Computed values

Formula, Symmetry, System, Functional, Remark, Result, measured
CoVSe4, Cmmm, at 5 GPa, DFT (PBE), -, DOS near EF (about ±0.2 eV) 0.692 states/eV per atom, -
Fe1 Pt1 Sr1, Imma, -, DFT (PBE), -, DOS near EF (about ±0.2 eV) 0.757 states/eV per atom; spin polarization P close to the Fermi level -49.05 %; max. atomic spin moment ms 2.579 μB, -
Pr, Fm-3m, -, DFT (PBEsol), -, DOS near EF (about ±0.2 eV) 6.242 states/eV per atom; ⟨vF⟩ 1.440 10⁵ m/s; spin polarization P close to the Fermi level 68.95 %; shear modulus (VRH average) 20.28 GPa; VRH Young's modulus 47.34 GPa; elastic tensor component C11 32.28 GPa, "Pr (α, double close-packed hexagonal, P63/mmc): shear modulus 14.7 GPa (300 K); Pr (α-La type, P63/mmc): Young's modulus 37.3 GPa (298 K)"
Fe1 Mo1 Sn1, P6_3/mmc, -, SCAN, -, DOS near EF (about ±0.2 eV) 0.498 states/eV per atom; max. atomic spin moment ms 2.645 μB, -
Cd1 Cu1 O2, P3m1, +1.6% uniaxial strain along [0001], RPBE+D3, -, DOS near EF (about ±0.2 eV) 0.618 states/eV per atom; spin polarization P close to the Fermi level -35.18 %; max. atomic spin moment ms 0.490 μB, -
B2 AgZn, -, -1% uniaxial strain along [111], DFT (LDA), -, DOS near EF (about ±0.2 eV) 0.236 states/eV per atom; ⟨vF⟩ 14.77 10⁵ m/s; elastic strain energy 0.714 meV per atom; longitudinal stress in uniaxial tension (+) or compression (−) -1.611 GPa, -
MgPdZn2, Fm-3m, -, PW91, -, DOS near EF (about ±0.2 eV) 0.279 states/eV per atom; ⟨vF⟩ 11.80 10⁵ m/s, -
copper dialuminide (CuAl2), I4/mmm, on the lattice of RuAl2, rVV10, -, DOS near EF (about ±0.2 eV) 0.394 states/eV per atom; ⟨vF⟩ 10.49 10⁵ m/s, -
Ti3 W3 Zn4, Amm2, -, LAK, -, DOS near EF (about ±0.2 eV) 0.775 states/eV per atom, -
ordered Hf0.5Ti0.5SeTe, -, 2D sheet, DFT (PBEsol), -, DOS near EF (about ±0.2 eV) 0.340 states/eV per atom, -
O2 Sn1 Zn1, P-6m2, -, DFT (PBE), -, DOS near EF (about ±0.2 eV) 0.193 states/eV per atom; ⟨vF⟩ 5.146 10⁵ m/s, -
Al1 Mg1, R-3m, on the lattice of InAl, DFT (LDA), doubtful: it relaxed to a cell whose proportions differ from the given one's by over 8%, DOS near EF (about ±0.2 eV) 0.385 states/eV per atom; ⟨vF⟩ 12.11 10⁵ m/s, -
Ca1 Cd4 Sb4 Zr1, P2/m, -1% biaxial strain in the (001) plane, DFT (PBEsol), doubtful, DOS near EF (about ±0.2 eV) 0.372 states/eV per atom, -
BaAl2SnO6, P4/mmm, -, DFT (PBE), doubtful, DOS near EF (about ±0.2 eV) 0.165 states/eV per atom, -
MgTiSe3, Cm, -, DFT (LDA), -, DOS near EF (about ±0.2 eV) 0.223 states/eV per atom, -
Ni1 Pd1 Si1, F-43m, -, DFT (PBE), -, DOS near EF (about ±0.2 eV) 0.617 states/eV per atom; ⟨vF⟩ 6.586 10⁵ m/s, -
Cd2 F1 N1, R-3m, "+1.5% uniaxial strain along [0001], other dimensions held", DFT (r2SCAN), -, DOS near EF (about ±0.2 eV) 0.125 states/eV per atom, -
Ge1 Ti1 W1, P-62m, "+1% biaxial strain in the (11-20) plane, other dimensions held", DFT (r2SCAN), -, DOS near EF (about ±0.2 eV) 0.772 states/eV per atom; elastic strain energy 3.681 meV per atom; average in-plane stress (σxx + σyy)/2 (tensile > 0) 3.930 GPa, -
MnP-type palladium monogermanide, Pnma, -, DFT (LDA), -, DOS near EF (about ±0.2 eV) 0.273 states/eV per atom, -
HfZrCrN3, Imm2, -, DFT (PBEsol), doubtful, DOS near EF (about ±0.2 eV) 0.423 states/eV per atom, -
O5 Ti1 W1, Amm2, -, SCAN, -, DOS near EF (about ±0.2 eV) 0.062 states/eV per atom, -
Ag3 Ni3 Sn2, Amm2, -, DFT (PBEsol), -, DOS near EF (about ±0.2 eV) 0.562 states/eV per atom, -
Hf2 V1, P-3m1, +1% biaxial strain in the (0001) plane, DFT (r2SCAN), -, DOS near EF (about ±0.2 eV) 0.890 states/eV per atom, -
Ag1 Cu5 Sn2, Pm, -, RPBE, -, DOS near EF (about ±0.2 eV) 0.258 states/eV per atom, -